Computed values

HISS gives CaAgMgSi2 (I-4m2, No. 119) a calculated band-gap energy of 0.00 eV.
WC predicts that TaRhNi2 (P4/mmm, No. 123) has a density of electronic states g(E) within roughly 0.2 eV on either side of the Fermi level of 0.354 states/eV per atom and a ⟨vF⟩ of 2.522 10⁵ m/s.
BLYP predicts that Y2Ga2Se (R-3m, No. 166) (remark: doubtful: it includes the strain energy of another functional's geometry) has an E_form of -1.12 eV per atom.
revTPSS gives Sr2CaZn3 (P4/mmm) an E_form of -0.10 eV per atom.